## reaction of HF with Ge(OH)$_2$F–OSiH$_3$ (model compound for oxidized SiGe) that cleaves the Ge–O linkage in aqueous solution, 3 further explicit waters, etchant at 1 mol/L, associative path
PBE0-D3(BJ)/SMD//B3LYP-D4 results
remark: this method missed its lab check
Gibbs energy of the reactant complex relative to the separated reactants (25 °C): 13.7 kJ/mol
Gibbs energy of the first transition state relative to the separated reactants (Ge-F forms and H transfer, 25 °C): 25.0 kJ/mol
Gibbs energy of the first intermediate relative to the separated reactants (adduct, 25 °C): 1.4 kJ/mol
Gibbs energy of the second transition state relative to the separated reactants (Ge-O forms and H transfer, 25 °C): 27.7 kJ/mol
Gibbs energy of the second intermediate relative to the separated reactants (adduct, 25 °C): 12.7 kJ/mol
Gibbs energy of the third intermediate relative to the separated reactants (adduct, 25 °C): 36.8 kJ/mol

## aqueous cleavage of the Sn-O bond of Sn(OH)3-OIn(OH)2(H2O) (a cluster model of an oxide of In, Ga, Zn or Sn, such as IGZO or ITO) by water, 3 further explicit waters, in pure water, hydrolysis
LC-ωPBE-D3(BJ)/SMD//B3LYP-D4 results
remark: this method missed its lab check; includes the metal's uptake of water; the metal may hold too few waters; forms with a further bridge, which can be much lower, were left out
Gibbs energy of the reactant complex relative to the separated reactants (25 °C): -91.6 kJ/mol
Gibbs energy of the transition state relative to the separated reactants (Sn-O breaks, 25 °C): -41.4 kJ/mol
Gibbs energy of the product complex relative to the separated reactants (25 °C): -44.8 kJ/mol

## the aqueous oxidation of the Si-Ge bond of SiH2(GeH3)-GeH3 (a cluster model of SiGe) by H2O2 with HF, 3 further explicit waters, etchant at 1 mol/L, its parts already together, one-step oxidation
r²SCAN-D4/SMD//B3LYP-D4 results
remark: this method missed its lab check
Gibbs energy of the reactant complex relative to the separated reactants (25 °C): 28.3 kJ/mol
Gibbs energy of the transition state relative to the separated reactants (Si-O forms, Ge-O forms, Si-Ge breaks, O-O breaks and 4 H transfers, 25 °C): 81.1 kJ/mol
Gibbs energy of the product complex relative to the separated reactants (25 °C): -394.8 kJ/mol

## the aqueous cleavage of the Si-N bond of Si(NHSiH3)2(OH)-NHSiH3 (a cluster model of silicon nitride) by H2F3⁻, 3 further explicit waters, etchant at 1 mol/L, associative path
ωB97M-V/SMD//B3LYP-D4 results
remark: this method missed its lab check
Gibbs energy of the reactant complex relative to the separated reactants (25 °C): 18.7 kJ/mol
Gibbs energy of the first transition state relative to the separated reactants (Si-F forms, 25 °C): 37.6 kJ/mol
Gibbs energy of the intermediate relative to the separated reactants (adduct, 25 °C): 6.4 kJ/mol
Gibbs energy of the product complex relative to the separated reactants (25 °C): -48.1 kJ/mol

## aqueous oxidation of the Si-Si bond of Si(OSiH3)3-SiH3 (a cluster model of silicon under its native oxide) by H2O2, 3 further explicit waters, etchant at 1 mol/L, one-step oxidation
PBE0-D3(BJ)/SMD//B3LYP-D4 results
remark: this method missed its lab check
Gibbs energy of the reactant complex relative to the separated reactants (25 °C): 36.8 kJ/mol
Gibbs energy of the transition state relative to the separated reactants (2 Si-O bonds form, Si-Si breaks, O-O breaks and 4 H transfers, 25 °C): 98.5 kJ/mol
Gibbs energy of the product complex relative to the separated reactants (25 °C): -488.3 kJ/mol

## Si–O bond cleavage in SiF$_3$-OSi(OSiH$_3$)$_3$ (a cluster model of SiO$_2$) by H$_3$PO$_4$ in aqueous solution, 3 further explicit waters, etchant at 1 mol/L, associative path
ωB97M-V/C-PCM//B3LYP-D4 results
remark: this method missed its lab check
Gibbs energy of the reactant complex relative to the separated reactants (25 °C): 17.3 kJ/mol
Gibbs energy of the first intermediate relative to the separated reactants (adduct, 25 °C): 22.7 kJ/mol
Gibbs energy of the second intermediate relative to the separated reactants (adduct, 25 °C): 47.5 kJ/mol
Gibbs energy of the third transition state relative to the separated reactants (Si-O breaks, 25 °C): 52.0 kJ/mol
Gibbs energy of the product complex relative to the separated reactants (25 °C): 36.3 kJ/mol

## Ge–Si bond cleavage in Ge(GeH$_3$)$_2$(OH)-SiH$_3$ (a cluster model of SiGe) by HF in aqueous solution, 3 further explicit waters, etchant at 1 mol/L, direct path with no adduct
ωB97M-V/SMD//B3LYP-D4 results
remark: this method missed its lab check
Gibbs energy of the reactant complex relative to the separated reactants (25 °C): 18.5 kJ/mol
Gibbs energy of the transition state relative to the separated reactants (Ge-F forms, Ge-Si breaks and 2 H transfers, 25 °C): 151.1 kJ/mol
Gibbs energy of the product complex relative to the separated reactants (25 °C): -13.6 kJ/mol

## aqueous cleavage of the Si-O bond of Si(OH)2-O in the ring Si(OH)2O(SiH2O)4 (a cluster model of SiO2) by water (helped by H3PO4), 3 further explicit waters, etchant at 1 mol/L, associative path
ωB97M-V/SMD//B3LYP-D4 results
remark: this method missed its lab check
Gibbs energy of the reactant complex relative to the separated reactants (25 °C): 9.8 kJ/mol
Gibbs energy of the first transition state relative to the separated reactants (Si-O forms, 25 °C): 64.1 kJ/mol
Gibbs energy of the first intermediate relative to the separated reactants (adduct, 25 °C): 50.2 kJ/mol
Gibbs energy of the second intermediate relative to the separated reactants (adduct, 25 °C): 86.2 kJ/mol
Gibbs energy of the third transition state relative to the separated reactants (Si-O breaks and H transfer, 25 °C): 88.8 kJ/mol
Gibbs energy of the product complex relative to the separated reactants (25 °C): 33.2 kJ/mol

## hydrolysis in aqueous acid (H$_3$O⁺) of the silicon–oxygen bond of SiF$_3$-OPO(OH)$_2$ (a cluster representing phosphorus-doped silica glass), 3 further explicit waters, etchant at 1 mol/L, associative path
ωB97M-V/SMD//B3LYP-D4 results
remark: this method missed its lab check; probably too high, as the hydronium must stay beside the bond
Gibbs energy of the reactant complex relative to the separated reactants (25 °C): 13.9 kJ/mol
Gibbs energy of the first transition state relative to the separated reactants (Si-O forms, 25 °C): 26.8 kJ/mol
Gibbs energy of the first intermediate relative to the separated reactants (adduct, 25 °C): 12.8 kJ/mol
Gibbs energy of the second intermediate relative to the separated reactants (adduct, 25 °C): -3.5 kJ/mol
Gibbs energy of the third transition state relative to the separated reactants (Si-O breaks and H transfer, 25 °C): 26.2 kJ/mol
Gibbs energy of the product complex relative to the separated reactants (25 °C): 8.4 kJ/mol

## the aqueous cleavage of the Si-H bond of Si(OH)F2-H by HF2⁻, 3 further explicit waters, etchant at 1 mol/L, associative path
DLPNO-CCSD(T)/CBS//B3LYP-D4 plus ωB97M-V/SMD solvation results
remark: this method missed its lab check
Gibbs energy of the reactant complex relative to the separated reactants (25 °C): 20.1 kJ/mol
Gibbs energy of the first intermediate relative to the separated reactants (adduct, 25 °C): -7.2 kJ/mol
Gibbs energy of the second transition state relative to the separated reactants (Si-F forms and H transfer, 25 °C): 40.6 kJ/mol
Gibbs energy of the second intermediate relative to the separated reactants (adduct, 25 °C): 38.1 kJ/mol
Gibbs energy of the third transition state relative to the separated reactants (Si-H breaks and H transfer, 25 °C): 48.6 kJ/mol
Gibbs energy of the product complex relative to the separated reactants (25 °C): -114.9 kJ/mol

## aq. HO$_2$⁻ oxidation of Si(OH)$_3$-SnH$_3$ (Si-Sn bond, cluster model for SiGeSn), 3 further explicit waters, etchant at 1 mol/L, multistep oxidation
ωB97M-V/C-PCM//B3LYP-D4 results
remark: this method missed its lab check
Gibbs energy of the reactant complex relative to the separated reactants (25 °C): -26.4 kJ/mol
Gibbs energy of the first transition state relative to the separated reactants (Si-O forms, 25 °C): 10.1 kJ/mol
Gibbs energy of the intermediate relative to the separated reactants (adduct, 25 °C): -21.2 kJ/mol
Gibbs energy of the product complex relative to the separated reactants (25 °C): -464.6 kJ/mol

## aqueous cleavage of the Si-H bond of SiH-H on an edge of a ten-atom cage cut from silicon and capped with H, as on a (100) face (a cluster model of silicon) by OH⁻, 3 further explicit waters, etchant at 1 mol/L, associative path
LC-ωPBE-D3(BJ)/SMD//B3LYP-D4 results
remark: this method missed its lab check
Gibbs energy of the reactant complex relative to the separated reactants (25 °C): 30.1 kJ/mol
Gibbs energy of the first transition state relative to the separated reactants (Si-O forms, 25 °C): 59.1 kJ/mol
Gibbs energy of the first intermediate relative to the separated reactants (adduct, 25 °C): 42.4 kJ/mol
Gibbs energy of the second transition state relative to the separated reactants (Si-H breaks, 25 °C): 73.9 kJ/mol
Gibbs energy of the second intermediate relative to the separated reactants (with the bond broken and a new group on the center, 25 °C): 56.8 kJ/mol
Gibbs energy of the product complex relative to the separated reactants (25 °C): -55.6 kJ/mol

## Si–Ge bond cleavage in SiH$_2$(GeH$_3$)-GeH$_3$ (a cluster model of SiGe) by H$_3$PO$_4$ in aqueous solution, 3 further explicit waters, etchant at 1 mol/L, direct path with no adduct
ωB97M-V/C-PCM//B3LYP-D4 results
remark: this method missed its lab check
Gibbs energy of the reactant complex relative to the separated reactants (25 °C): 38.9 kJ/mol
Gibbs energy of the first transition state relative to the separated reactants (Si-O forms and Si-Ge breaks, 25 °C): 119.5 kJ/mol
Gibbs energy of the intermediate relative to the separated reactants (with the bond broken and a new group on the center, 25 °C): 111.9 kJ/mol
Gibbs energy of the product complex relative to the separated reactants (25 °C): -24.7 kJ/mol

## Si-Si bond cleavage in Si(SiH$_3$)(OH)$_2$-SiH$_3$ (a cluster model of silicon) by OH⁻ in aqueous solution, 3 further explicit waters, etchant at 1 mol/L, associative path
ωB97M-V/C-PCM//B3LYP-D4 results
remark: this method missed its lab check
Gibbs energy of the reactant complex relative to the separated reactants (25 °C): -16.5 kJ/mol
Gibbs energy of the first transition state relative to the separated reactants (Si-O forms, 25 °C): 28.2 kJ/mol
Gibbs energy of the first intermediate relative to the separated reactants (adduct, 25 °C): 2.2 kJ/mol
Gibbs energy of the second transition state relative to the separated reactants (Si-Si breaks, 25 °C): 3.3 kJ/mol
Gibbs energy of the second intermediate relative to the separated reactants (with the bond broken and a new group on the center, 25 °C): -35.5 kJ/mol
Gibbs energy of the third transition state relative to the separated reactants (H transfer, 25 °C): -25.7 kJ/mol

## aqueous oxidation of the Ge-Si bond of GeH-Si at a corner of a ten-atom cage cut from silicon and capped with H, as on a (111) face, with Si elsewhere (a cluster model of SiGe) by H2O2, 3 further explicit waters, etchant at 1 mol/L, multistep oxidation
ωB97M-V/C-PCM//B3LYP-D4 results
remark: this method missed its lab check
Gibbs energy of the reactant complex relative to the separated reactants (25 °C): 38.0 kJ/mol
Gibbs energy of the intermediate relative to the separated reactants (with the bond whole, 25 °C): 106.2 kJ/mol
Gibbs energy of the second transition state relative to the separated reactants (Ge-O forms, Ge-Si breaks, O-O breaks and 2 H transfers, 25 °C): 137.3 kJ/mol
Gibbs energy of the product complex relative to the separated reactants (25 °C): -369.5 kJ/mol

## Si–N bond cleavage in Si(OH)$_3$-NHCH$_3$ (a cluster model of SiCN) by HF in aqueous solution, 3 further explicit waters, etchant at 1 mol/L, associative path
r²SCAN-D4/SMD//B3LYP-D4 results
remark: this method missed its lab check
Gibbs energy of the reactant complex relative to the separated reactants (25 °C): -19.8 kJ/mol
Gibbs energy of the first transition state relative to the separated reactants (Si-F forms, 25 °C): -8.2 kJ/mol
Gibbs energy of the intermediate relative to the separated reactants (adduct, 25 °C): -54.3 kJ/mol
Gibbs energy of the second transition state relative to the separated reactants (Si-N breaks, 25 °C): -35.0 kJ/mol
Gibbs energy of the product complex relative to the separated reactants (25 °C): -74.8 kJ/mol